Simulation summary

sinoite (Si2N2O), boron–nitrogen defect pair (B_Si–N_O), charge 0, spin 1, about C1 symmetry, nucleus: Si with 4 N at 1.70 to 1.80 Å, 1.8 Å from the atom with the most spin; HSE06 (remark: the isotropic part lacks core polarization); isotropic ²⁹Si hyperfine coupling a: 21.6 MHz; axial ²⁹Si hyperfine coupling b (A∥ = a + 2b): -0.47 MHz
zircon (ZrSiO4), lanthanum–hydrogen defect pair (La_Zr–H_i), charge +1, spin 1/2, about C1 symmetry, nucleus: Si with 4 O at 1.61 to 1.67 Å, 2.99 Å from the atom with the most spin; HSE06 (remark: this charge is never the stable one; the isotropic part lacks core polarization); isotropic ²⁹Si hyperfine coupling a: 14.6 MHz; axial ²⁹Si hyperfine coupling b (A∥ = a + 2b): -0.61 MHz
4H-SiC, magnesium substitutional on silicon next to a vanadium substitutional on silicon, 4H polytype, charge +1, spin 1, on the hexagonal site of Si and the quasi-cubic site of Si, about Cs symmetry, nucleus: Si with 4 C at 1.84 to 1.88 Å, 1.84 Å from the atom with the most spin, mean of 2 alike; DD-PBE0 on HSE06 geometries (remark: the isotropic part lacks core polarization); isotropic ²⁹Si hyperfine coupling a: 12.4 MHz; axial ²⁹Si hyperfine coupling b (A∥ = a + 2b): 0.25 MHz
diamond cubic Si (Fd-3m), Sn on Si's site next to Te on Si's site, charge +1, spin 1/2, about C3v symmetry, nucleus: Si with 4 Si at 2.35 to 2.36 Å, 3.62 Å from the atom with the most spin, mean of 6 alike; HSE06 (remark: probably depends on the cell's size; the isotropic part lacks core polarization); isotropic ²⁹Si hyperfine coupling a: -9.68 MHz; axial ²⁹Si hyperfine coupling b (A∥ = a + 2b): -0.45 MHz
A-La2O3, silicon–oxygen defect pair (Si_La–O_i), charge +2, spin 1/2, about Cs symmetry, nucleus: Si with 4 O at 1.65 to 1.68 Å, part of the defect, 2.96 Å from the atom with the most spin; HSE06 (remark: the isotropic part lacks core polarization); isotropic ²⁹Si hyperfine coupling a: 1.33 MHz; axial ²⁹Si hyperfine coupling b (A∥ = a + 2b): -0.42 MHz
zinc-blende GaAs (F-43m), Si on As's site next to a vacancy of As, charge -1, spin 1/2, about C1 symmetry, nucleus: Si with 4 Ga at 2.35 to 2.41 Å, part of the defect, 4.6 Å from the atom with the most spin; DD-PBE0 on HSE06 geometries (remark: this charge is never the stable one; the isotropic part lacks core polarization); isotropic ²⁹Si hyperfine coupling a: 0.17 MHz; axial ²⁹Si hyperfine coupling b (A∥ = a + 2b): -0.39 MHz
alpha-quartz SiO2 (P3221), Ga on Si's site next to interstitial Na, charge +1, spin 1/2, about C1 symmetry, nucleus: Si with 4 O at 1.60 to 1.62 Å, 3.68 Å from the atom with the most spin; DD-PBE0 on HSE06 geometries (remark: HSE06, which gave the structure, may spread the hole too far; the isotropic part lacks core polarization); isotropic ²⁹Si hyperfine coupling a: 2.01 MHz; axial ²⁹Si hyperfine coupling b (A∥ = a + 2b): -0.26 MHz
zinc-blende SiGe (F-43m), Ir on Si's site, an ordered alloy, charge 0, spin 1/2, about C3v symmetry, nucleus: Si with 4 Ge at 2.40 Å, 7.78 Å from the atom with the most spin, mean of 3 alike; PBEsol on HSE06 geometries (remark: rough, as it's sensitive to the k-mesh; the isotropic part lacks core polarization); isotropic ²⁹Si hyperfine coupling a: -4.60 MHz; axial ²⁹Si hyperfine coupling b (A∥ = a + 2b): -1.65 MHz